DFT results

- CdZn4Se2Te3 in R3m: DD-RSH-CAM calculated energy gap 1.90 eV
- ordered Sn0.25Si0.75 in P-4m2, no. 115, +1.5% uniaxial strain parallel to [100]: GW (G₀W₀@r²SCAN) calculated energy gap 0.78 eV
- full-Heusler Ba2AuSb: SCAN calculated energy gap 0.87 eV
- Ba3Ti2S7 (barium titanium sulfide) in I4/mmm, no. 139, constrained to the Ba3Hf2S7 lattice: HSE12 calculated energy gap 0.95 eV